| formula | space group | method | result |
|---|---|---|---|
| Cs₄PaO₁₁C₃ | C2/c | DFT-r2SCAN | Pa spin moment magnitude (with SOC) 0.17 μ_B; net spin magnetic moment including spin–orbit interaction 0.86 μB per formula unit |
| VMgRbI₆ | C2 | r2SCAN+U+rVV10 | V spin moment magnitude (with SOC) 2.02 μ_B; net spin magnetic moment including spin–orbit interaction 2.01 μB per formula unit |
| Np₂NaRb₃Te₆ | C2/m | r2SCAN+rVV10 | Np spin moment magnitude (with SOC) 3.10 μ_B |
| PaLiCsTe₃ | P2₁/m | r2SCAN+rVV10 | Pa spin moment magnitude (with SOC) 0.95 μ_B |
| Fe2Pt8Ga | C2/m | DFT-r2SCAN | Fe spin moment magnitude (with SOC) 3.42 μ_B; net spin magnetic moment including spin–orbit interaction 8.37 μB per formula unit |
| Ac2IrO6 | P21/c | DFT-r2SCAN | Ir spin moment magnitude (with SOC) 1.06 μ_B; O spin moment magnitude (with SOC) 0.17 μ_B |
| W₂AlNiO₈ | P1 | r2SCAN+U | Ni spin moment magnitude (with SOC) 1.65 μ_B |
| OsCa₂Na₃O₆ | C2/m | DFT-r2SCAN | Os spin moment magnitude (with SOC) 1.38 μ_B |